KNaLi2Se2 in P4mm
functional: PBEsol
electron effective mass: 0.26 m_e

ordered Mg0.4Zn0.6Te in I-4m2, -0.75% strain applied along the [110] axis
functional: PBEsol
static dielectric constant: 10